Calculated properties

At the DFT (LDA) level, orthorhombic CrNbO4 (Cmmm, No. 65) (remark: doubtful: it includes the strain energy of another functional's geometry) shows an enthalpy of formation of -2.55 eV/atom.
At the DFT-PBE level, cubic MgCdGa4O8 (F-43m, No. 216) shows an enthalpy of formation of -1.87 eV/atom.
According to PET-MAD-S 1.6 (machine-learned potential), monoclinic W3NbSe2Te6 (Pm, No. 6) (remark: doubtful: it includes the strain energy of another functional's geometry) has an enthalpy of formation of -0.30 eV/atom.
At the DFT-PBEsol level, Cu2SSe (P3m1) shows an enthalpy of formation of -0.15 eV/atom.
At the DFT-PBE level, orthorhombic Mg2Cu2SiGeO8 (Imm2, No. 44) (remark: doubtful: it includes the strain energy of another functional's geometry) shows an enthalpy of formation of -1.82 eV/atom.
According to DFT (LDA), trigonal HfSSe (P3m1, No. 156) has an enthalpy of formation of -1.60 eV/atom.
According to DFT-PBE, hexagonal TaSiC2 (P63mc, No. 186) has an enthalpy of formation of 0.07 eV/atom.
At the DFT-r2SCAN level, rhombohedral AsAlO3 (R3m, No. 160) (remark: doubtful: it includes the strain energy of another functional's geometry) shows an enthalpy of formation of -2.23 eV/atom.
According to PET-OMat-S (machine-learned potential), orthorhombic Fe3Co2Pt (Cmmm, No. 65) has an enthalpy of formation of -0.05 eV/atom.
According to RPBE, trigonal AuCrTe2 (P-3m1, No. 164) (remark: not the ground state; doubtful: it includes the strain energy of another functional's geometry) has an enthalpy of formation of -0.05 eV/atom.
At the MACE-MPA-0 (machine-learned potential) level, rhombohedral PtAgCu3 (R3m, No. 160) shows an enthalpy of formation of 0.00 eV/atom.
At the PET-OMAD-S (machine-learned potential) level, orthorhombic ordered Ga0.5Al0.5 (Cmmm, No. 65) shows an enthalpy of formation of 0.02 eV/atom.
At the PBE+rVV10L level, orthorhombic RuCuGa4 (Pmmm, No. 47) (remark: doubtful: it includes the strain energy of another functional's geometry) shows an enthalpy of formation of -0.11 eV/atom.
At the DFT-r2SCAN level, Ge4SeTe3 (P4/mmm) shows an enthalpy of formation of -0.02 eV/atom.
At the DFT-PBEsol level, tetragonal SrFePbBi (I4/mmm, No. 139) (remark: not the ground state) shows an enthalpy of formation of -0.09 eV/atom.
According to PBE+U, Gd6Ru2Ga (Immm) has an enthalpy of formation of -0.30 eV/atom.